First-principles data

Pb2HfSnO6 (No. 25)
functional: GGA-PBEsol
remark: doubtful
average distance from the Hf site to its 6 nearest neighbors: 2.065 Å

HfPtSe4 (No. 11)
functional: rev-vdW-DF2
average distance from the Hf site to its 6 nearest neighbors: 2.673 Å

HfSnS4 (No. 10)
functional: PBE+D3(BJ)
average distance from the Hf site to its 6 nearest neighbors: 2.557 Å

Hf2SeTe3 (Pm)
functional: r²SCAN
average distance from the Hf site to its 6 nearest neighbors: 2.835 Å